First-principles data

| Formula | System | Method | Remark | Result |
|---|---|---|---|---|
| isolated slab with 8 metal-atom layers built from bulk P21/c HfO₂ in the (011) orientation | 37 Å² surface cell, 4 H₂O added to each of the top and bottom faces | PBEsol on r²SCAN+rVV10 geometries | the same calculation in r2SCAN+rVV10 missed its lab check | specific surface energy (mean of both faces, relative to the crystal and free H2O at 0 K) -0.61 J m-2; E_ads per H₂O on the clean slab (negative if exothermic) -1.303 eV |
| isolated slab with 12 metal-atom layers built from bulk P21/c Hf₀.₅Zr₀.₅O₂ in the (010) orientation | Hf planes alternating with Zr planes, no capping or adsorbates | r²SCAN+rVV10 | not checked against measurements | specific surface energy (mean of both faces) 1.71 J m-2; energy with respect to the bulk monoclinic (P21/c) phase 236.3 meV per cation; magnitude of the vacuum-level offset between the two faces 0.08 eV |
| free-standing ZrO₂ slab (parent phase: tetragonal P42/nmc, orientation: (101), cation layers: 8) | bare slab, lateral cell dimensions optimized, areas based on the original cut, indices in the 3.6 × 3.6 × 5.2 Å basis | LDA on r²SCAN+rVV10 geometries | not checked against measurements | specific surface energy (mean of both faces) 1.21 J m-2; energy with respect to the bulk monoclinic (P21/c) phase 268.5 meV per cation; bulk energy of the parent phase with respect to monoclinic P21/c bulk 54.7 meV per cation; magnitude of the vacuum-level offset between the two faces 0.01 eV |